First-principles data

BaBF₅ [Pmn2₁], silicon-for-boron substitution, 1 in 4 by DFT (LDA) -> total magnetic moment per cell 1 Bohr magnetons, largest local magnetic moment (spin contribution) 0.277 Bohr magnetons
W₃AgRh₈ [P1], far pair by vdW-DF3-opt1 (remark: doubtful: the average over energy may be far from the value at the Fermi level itself, and can even change the other way) -> DOS within ~0.4 eV of E_F 0.714 states/eV per atom
Sn₂Ge₃C [P3m1], (112̄0) facet, 3.9 Å film by optB88-vdW -> IP 4.52 eV
BaSr₂FeO₅ [Immm], (010) facet, 8.8 Å film by DFT-HSE06 (remark: doubtful: it includes the strain energy of another functional's geometry) -> E_surf 1.16 J/m²
La3HfSb5 [P63/mcm], Zr substituting for La, 1 in 12 by DFT-HSE06 (remark: doubtful: the average over energy may be far from the value at the Fermi level itself, and can even change the other way) -> DOS within ~0.4 eV of E_F 0.244 states/eV per atom
RuPS [P2₁/c], (001) facet, 5.4 Å film by DFT-PBEsol -> E_surf 1.12 J/m²
ordered Mg₀.₇₅Zn₀.₂₅Pt [C2/m], lead-for-magnesium substitution (next to 8 Pt and 4 Zn), 1 in 12 by HSEsol (remark: doubtful) -> DOS within ~0.4 eV of E_F 0.199 states/eV per atom
Cu3Au-type Pt₃Sn, (111) facet, 9.3 Å film by PET-OMat-S (machine-learned potential) -> E_surf 1.11 J/m²
TiTaCo₂Al₄ [P4mm], neutral vacancy on the titanium sublattice, 32-atom cell by DFT-HSE06 -> DOS within ~0.4 eV of E_F 0.486 states/eV per atom
YAu4 [C2/m], (100) surface, 10.0 Å film by DFT-r2SCAN -> average nearest-neighbor distance 2.864 Å, film thickness measured between the outermost atomic centers 8.899 Å, minimum atomic pair distance r_min 2.782 Å
LaRuIn [P6̄2m], (101̄0) facet, 12.9 Å film by r²SCAN+SOC -> electron work function 2.64 eV
SrNiSiN [P4/nmm] by DFT-PBEsol -> DOS within ~0.4 eV of E_F 0.349 states/eV per atom
Ti2Ni [I4/mmm], (100) surface, 13.4 Å film by DFT-HSE06 -> DOS within ~0.2 eV of E_F 0.513 states/eV per atom
Ta₄AlC₃ [P6₃/mmc], copper-for-aluminum substitution, 25% Cu by DFT-r2SCAN -> DOS within ~0.4 eV of E_F 0.317 states/eV per atom
Li₂ScMnSe₄ [P2/m] by DFT-HSE06 -> DOS within ~0.4 eV of E_F 0.167 states/eV per atom, degree of spin polarisation around E_F 95.34 %, largest local magnetic moment (spin contribution) 4.199 Bohr magnetons
In₃GaN₂As₂ [Amm2], neutral vacancy on the arsenic sublattice, 32-atom cell by DFT-r2SCAN -> average outward breathing displacement of the defect's nearest neighbours -0.267 Å, largest displacement magnitude among host-lattice atoms 0.435 Å